Relaxed structures from a DFT study of Er on Al's site in GaAl7N8 (Cm)

They can include metastable forms and reference structures, such as a clean host or a free molecule. Learned potentials proposed many of the starting structures, and made any amorphous part.

A periodic cell (Al27ErGa4N32, charge +1, net moment 1 μB), relaxed in DD-RSH-CAM:
64
Lattice="-5.0094 -6.2314 -5.3961 5.0094 -6.2314 5.3961 -5.0098 -6.2314 5.3975" pbc="T T T"
Al -5.06 -7.801 -2.715
N -4.384 -9.334 -1.851
Al -2.489 -9.4 -1.833
N -4.601 -6.23 -1.796
Er -2.399 -6.231 -1.712
N -6.919 -12.462 0.013
N -6.96 -9.315 -0.03
Ga -5.017 -9.343 -0.024
N -1.908 -9.328 -0.015
N -1.908 -3.133 -0.015
N -1.82 -6.23 0.43
Al -7.515 -10.866 0.856
N -4.38 -10.93 0.88
Al -2.504 -10.912 0.87
N 0.605 -10.872 0.915
N -4.407 -7.751 0.914
N 0.628 -7.846 0.936
N 0.628 -4.615 0.936
N 0.605 -1.588 0.916
Al -2.541 -7.897 1.021
Al -2.541 -4.564 1.021
N -6.835 -14.201 2.579
Al -4.967 -14.079 2.647
Al -4.967 -10.844 2.647
N -6.835 -10.723 2.579
N -1.949 -14.033 2.669
N -1.95 -10.891 2.669
Al -0.051 -10.891 2.681
Al -5.013 -7.772 2.709
Al 0.009 -7.797 2.711
Al 0.009 -4.664 2.712
N -1.889 -7.809 2.751
N -1.889 -4.651 2.751
N -4.474 -12.462 3.548
N 0.626 -9.359 3.545
N -4.408 -15.597 3.597
Al -2.523 -15.558 3.604
Al -2.496 -12.462 3.57
Al -2.523 -9.366 3.604
N -4.408 -9.326 3.597
Al 2.52 -9.291 3.563
N -4.372 -6.23 3.556
Al -2.486 -6.23 3.612
N 0.585 -6.23 3.587
Al 2.488 -6.23 3.589
Al -5.003 -15.581 5.391
Ga -4.841 -12.462 5.447
N -1.975 -12.462 5.402
Al -0.08 -12.462 5.411
N -1.951 -9.377 5.366
Al -5.003 -9.342 5.391
Ga -0.008 -9.349 5.372
Ga -5.005 -6.23 5.388
Al 0 -6.23 5.389
N 3.064 -6.23 5.377
Al -2.493 -14.03 6.315
Al -2.493 -10.893 6.316
N 0.602 -10.941 6.31
Al -2.506 -7.826 6.253
N 0.629 -7.763 6.276
Al 2.506 -7.779 6.266
N -1.894 -13.98 8.097
N -1.894 -10.944 8.097
Al -0.004 -10.92 8.105
